Calculated properties

| compound | symmetry | functional | remark | lowest zone-centre optic mode frequency (negative when imaginary) [cm-1] |
|---|---|---|---|---|
| WMoSi4 | Cmmm | MACE-MPA-0 (machine-learned potential) | - | 144.3 |
| palladium nickel germanide (PdNiGe) | Pmn2₁ | PET-OMat-S (machine-learned potential) | - | 53.96 |
| In2AlP2As | P3m1 | DFT (PBE) | - | 43.77 |
| titanium tin selenide (TiSnSe₄) | Imma | SevenNet-0 (machine-learned potential) | - | 35.93 |
| In₃GaAs₂Sb₂ | Cm | PET-MAD-S 1.6 (machine-learned potential) | - | 40.25 |
| GdFe2Ge2 | I4/mmm | MACE-MPA-0 (machine-learned potential) | doubtful: it relaxed to a cell whose proportions differ from the given one's by over 8% | 67.49 |
| lithium manganese cobalt arsenide (Li₂MnCoAs₂) | P4̄m2 | PET-OMat-S (machine-learned potential) | - | 118.4 |
| In₃Ga₂P₂As₃ | R3m | DFT (PBEsol) | - | 35.32 |